{"formula": "diamond-cubic Ge", "sg": "Fd-3m", "case": "interstitial vanadium (V, which isn't a vacancy), at the measured lattice, charge +1, spin 2, about Td symmetry", "xc": "r2SCAN on HSE06 geometries", "remark": "a mean over unlike nuclei or directions", "sum of Ge atomic spin populations [electrons]": 1.05, "sum of V atomic spin populations [electrons]": 2.95}
{"formula": "cubic Y2O3", "sg": "Ia-3", "case": "Ge on Y's site next to interstitial O, charge +2, spin 1/2, on the Y site with 6 O at a mean 2.28 Å, about C1 symmetry", "xc": "r2SCAN on HSE06 geometries", "sum of Ge atomic spin populations [electrons]": 0.00, "sum of O atomic spin populations [electrons]": 1.03, "sum of Y atomic spin populations [electrons]": -0.02}
{"formula": "hexagonal La₂O₃", "sg": "P3̄m1", "case": "germanium dopant on a lanthanum site, defect charge 0, electron spin 1/2, point symmetry close to C_3v", "xc": "r2SCAN on HSE06 geometries", "remark": "this charge is never the stable one", "sum of Ge atomic spin populations [electrons]": 0.43, "sum of La atomic spin populations [electrons]": 0.07, "sum of O atomic spin populations [electrons]": 0.51}